Calculated properties

Within ωB97M-V/SMD//B3LYP-D4 with 12 explicit outer waters, aqueous [Ir(OH)(H2O)5]²⁺ (octahedral, singlet) is found to have a mean IAO-derived total charge carried by the outer-shell waters of 0.60 e. Within ωB97M-V/SMD//B3LYP-D4 with 12 explicit outer waters, aqueous-phase [In(OH)3(H2O)3] (octahedral coordination, spin singlet) is found to have a mean IAO-derived total charge carried by the outer-shell waters of -0.08 e. [Pt(H2O)4]2+ in water (square-planar geometry, singlet state) was studied in ωB97M-V/SMD//B3LYP-D4 with 12 explicit outer waters, where its mean IAO-derived total charge carried by the outer-shell waters equals 0.75 e. Within ωB97M-V/SMD//B3LYP-D4 with 12 explicit outer waters, [Fe(OH)(H2O)5]+ in aqueous media (six-coordinate octahedral, quintet spin state) is found to have a mean IAO-derived total charge carried by the outer-shell waters of 0.25 e. [MoO(OH)4]⁻(aq) (square pyramidal, doublet) was studied in ωB97M-V/SMD//B3LYP-D4 with 12 explicit outer waters, where its mean IAO-derived total charge carried by the outer-shell waters equals -0.34 e. aqueous C2H5NO2 (singlet, protonated at O on N and amide N; ligand, in any protonation state: acetohydroxamate) was studied in ωB97M-V/SMD//B3LYP-D4 with 12 explicit outer waters, where its mean IAO-derived total charge carried by the outer-shell waters equals -0.02 e. Within ωB97M-V/SMD//B3LYP-D4 with 12 explicit outer waters, aqueous C10H18N2O8²⁺ (singlet, protonated at amine N ×2 and carboxyl O ×4; ligand, in any protonation state: ethylenediaminetetraacetate) is found to have a mean IAO-derived total charge carried by the outer-shell waters of 0.44 e. aqueous CH4N2S (singlet; ligand, in any protonation state: thiourea) was studied in ωB97M-V/SMD//B3LYP-D4 with 12 explicit outer waters (remark: a structure keeps a stray imaginary mode), where its mean IAO-derived total charge carried by the outer-shell waters equals -0.06 e.